{"compound": "rock-salt MgSe", "system": "C substituting for Se (C_Se), 1/27 substitution", "method": "r2SCAN+D3(BJ)", "net μ_spin per cell [μ_B]": 2, "highest spin moment of any atom [μ_B]": 1.220}